Calculations on Fe4CoGa [P4/mmm] with DFT-r2SCAN yield a highest magnetic moment on any atom of 2.92 Bohr magnetons, a saturation magnetization of 1.99 T, an absolute spin polarisation at the Fermi level of 43 % and an energetic preference for ferromagnetism over the lowest-lying alternative ordering of 8 meV per magnetic atom.
With r²SCAN+rVV10, we obtain for Cu₂GaP₃S₃Si₂Zn(111̄) [P2] (remark: may be polar) a surface energy γ of 1.0 J/m2.
With DFT-r2SCAN, we obtain for Ba₇Ru₈O₂₄ (barium ruthenium oxide) [Pm3̄m] (remark: the magnetic order is undecided) a total magnetic moment per atom of 0.5 μB per atom.
With r²SCAN+U, we obtain for OTeTi [P2₁3] a B0 of 119 GPa.
Calculations on B₄PZr₃ [P6̄m2] (spin-orbit: if heavy) with phonons alone in r²SCAN, at 300 K yield a ρph(300 K) from r2SCAN with any SOC correction of 15.23 μΩ-cm and an electron MFP at 300 K (r²SCAN, incl. SOC correction if any) of 12.6 nm.
Calculations on the (110) surface of LiGe [P4/mmm] with DFT-r2SCAN yield a surface energy γ of 0.6 J/m2.
With r²SCAN with the gap of G₀W₀@r²SCAN, with independent particles, we obtain for molybdenum trioxide [R3̄c] (gap: G0W0, wavelength: 248, period: 100, width: 30, height: 150) a film n at 248 nm of 1.53 and an imaginary refractive index k of the film at 248 nm of 2.27.
With HSE06, intrinsic part, bands filled at 300 K, we obtain for the Ra-Pt-Bi compound RaPtBi [P6̄m2] a spin Hall conductivity (HSE06) of 497 ħ/e S/cm and a SHC for spin along the spin-current direction (HSE06) of 625 ħ/e S/cm.